Computed values

DFT (PBE) run on CsAu3 (space group P6/mmm) finished: magnetic moment per atom = 0.00 μ_B/atom
r2SCAN meta-GGA run on CsMo2SbO8 (space group Pccm) finished: volume per atom = 16.4 Å³ per atom
r2SCAN meta-GGA run on Rb2Si3O7 (space group R-3m) (remark: without LO-TO splitting) finished: maximum zone-center phonon frequency (no LO-TO splitting) = 1061 1/cm
r2SCAN meta-GGA run on ThRuI (space group P-3m1) (remark: the magnetic order is undecided) finished: site magnetic moment (max.) = 0.16 Bohr magnetons, Js = 0.02 T, magnitude of the spin polarisation of the Fermi-level density of states = 71 %, ferromagnetic stabilization energy relative to the lowest competing magnetic order = 3 meV per magnetic atom
r²SCAN+rVV10 run on BaIr2B2 (space group I4/mmm) finished: D_calc = 10.29 g cm⁻³, energy relative to the most stable decomposition products = 16 meV/atom, atomization energy per atom = 6.54 eV atom⁻¹, DOS at the Fermi level = 0.226 per eV per atom
r²SCAN, from the optical spectrum run on MgHgIn (space group P4mm) finished: Drude plasma energy ħω_p = 7.16 eV
r2SCAN meta-GGA run on stannite Cu2HgSnS4 finished: volume per atom = 21.3 Å³ per atom
r2SCAN meta-GGA run on Cs4MgI6 (space group R-3c) finished: volume per atom = 50.3 Å³ per atom
r2SCAN meta-GGA run on BaHgIn (space group Imm2) finished: width of the photon-energy interval showing hyperbolic behaviour = 0.00 eV, metric chroma (C*) = 5, lightness in CIE L*a*b* colour space = 78, a* (+ red, − green) = 2, CIELAB b* = 5, smallest principal plasma frequency ħω_p = 2.27 eV
HSE06 with spin-orbit coupling run on CaAuN (space group F-43m) finished: HSE06+SOC band gap = 0.27 eV, E_inv (HSE06, negative for inverted bands) = -2.19 eV, topologically nontrivial band gap calculated with HSE06 = 0.27 eV
DFT (PBEsol) run on Na3Li4Be3Cl13 (space group P63) finished: formation energy = -1.70 eV atom⁻¹
r²SCAN+rVV10 run on Mo3NiB3 (space group Cmcm) finished: spin polarization of the current (negative for minority spin) = 0.0 %, rms Fermi velocity = 4.02 10⁵ m/s, minimum plasma energy ħω_p over all directions = 3.52 eV, ρ × λ = 14.8 10⁻¹⁶ Ω m², ρ × λ (best axis) = 13.7 10⁻¹⁶ Ω m², ρλ along the worst axis = 15.5 10⁻¹⁶ Ω m²
r²SCAN+rVV10, for the best-conducting or the mean polarisation run on AgTe2 (space group P-3m1) finished: energy ħω_pl of the lowest plasma resonance (highest-conductivity or mean polarisation) = 7.00 eV
r2SCAN meta-GGA run on KNa2Ag3P2 (space group R-3m) finished: magnetic moment per atom = 0.00 μ_B/atom
r²SCAN+rVV10 run on KAuTe2 (space group P4/mbm) finished: D_calc = 6.24 g cm⁻³, energy relative to the most stable decomposition products = -15 meV/atom, atomization energy per atom = 3.02 eV atom⁻¹
r2SCAN meta-GGA run on Li2SbO(BO3) (space group Cc) finished: volume per atom = 13.9 Å³ per atom
r²SCAN+rVV10 run on thortveitite (scandium disilicate) (space group C2/m) finished: formation energy = -3.49 eV atom⁻¹
r2SCAN meta-GGA run on KNa(NO2)2 (space group C2/m) finished: magnetic moment per atom = 0.00 μ_B/atom
r2SCAN meta-GGA run on BiSbS3 (space group R3m) finished: total (electronic + ionic) dielectric constant = 119.6
r²SCAN+rVV10 run on Hg3Te2Cl2 (space group I213) finished: formation energy = -0.55 eV atom⁻¹
r²SCAN+rVV10 run on CsKSnF4 (space group Pnma) finished: D_calc = 4.22 g cm⁻³, energy relative to the most stable decomposition products = 39 meV/atom, atomization energy per atom = 4.03 eV atom⁻¹
PBEsol, Reuss's bound at 300 K run on MoBeB (space group I41md) finished: bulk modulus in the Reuss approximation at 300 K calculated with the PBEsol functional = 252 GPa
DFT (PBEsol) run on YbRhH3 (space group Pm-3m) finished: energy to promote an f electron to empty band states (Hubbard-I limit) = 0.7 eV
a calculation of effective masses (r²SCAN on HSE06's structure, without spin-orbit coupling) run on K2RuSnH6 (space group Fm-3m) finished: hole effective mass in the lightest direction = 0.52 m0, hole effective mass in the heaviest direction = 0.52 m0, vertical energy spacing from the valence band edge to the next band below = 0.22 eV, smallest splitting between the lowest and next conduction bands near the conduction band minimum = 0.00 eV, minimum energy spacing between the highest and second-highest valence bands near the band edge = 0.12 eV, energy of the lowest opposite-spin conduction state above the conduction band minimum = 0.00 eV